r²SCAN predicts that the (20-1) surface of Al17P18H3 in Cm (remark: may be polar) has a surface formation energy of 1.09 J/m2. r2SCAN+rVV10 gives a (110)-oriented surface of GaCuAgBS4 in Pc (remark: may be polar) a surface formation energy of 0.64 J/m2. r²SCAN predicts that the (113) surface of Zr3Ti4Al13 in P4/mmm has a surface formation energy of 1.57 J/m2. r²SCAN gives a (02-21)-oriented surface of GaCo3Sc2 in R-3m a surface formation energy of 1.90 J/m2. r²SCAN predicts that the (110) surface of Rb2KHgInTeS3 in P21/c has a surface formation energy of 0.25 J/m2. r2SCAN+U+rVV10 predicts that a (010)-oriented surface of Cu2O in Pbcm has a surface formation energy of 1.05 J/m2. r2SCAN+rVV10 gives the (111) surface of half-Heusler MgNiSb in F-43m (no spin) a surface formation energy of 1.26 J/m2. r2SCAN+rVV10 predicts that a (110)-oriented surface of ordered Mg0.25Cd0.75Te in I-42m has a surface formation energy of 0.40 J/m2. r²SCAN gives the (11-23) surface of TaMo3N6 in P63/mcm a surface formation energy of 2.11 J/m2. GGA-PBEsol predicts that a (100)-oriented surface of Zr2HfGe in P42/n has a surface formation energy of 2.02 J/m2. r²SCAN predicts that a (0001)-oriented surface of Pb5Hg7Au2Nb2S4 in P3m1 has a surface formation energy of 0.06 J/m2. r²SCAN predicts that a (110)-oriented surface of GaZnRh2 in Fm-3m has a surface formation energy of 1.88 J/m2. r²SCAN predicts that a (211)-oriented surface of pyrochlore Y2Ge2O7 has a surface formation energy of 1.54 J/m2. GGA-PBEsol predicts that a (100)-oriented surface of anatase-type ZrO2 has a surface formation energy of 0.99 J/m2. Experimentally, ZrO2 (amorphous) has a mean surface energy of 0.7 J/m² (surface enthalpy, derived from experimental data). r²SCAN predicts that a (001)-oriented surface of Ta2Hf4KN9 in C2/m has a surface formation energy of 0.29 J/m2. r²SCAN predicts that a (10-1)-oriented surface of PbBaS4 in C2 has a surface formation energy of 0.24 J/m2.